First-principles data

[HISS+SOC] Sb3GaSe2S2Te2 (space group Cm) (remark: doubtful: it includes the strain energy of another functional's geometry): energy of mixing from Sb3GaSe4Te2 and Sb3GaS4Te2 in the Cm structure = -7.561 meV/atom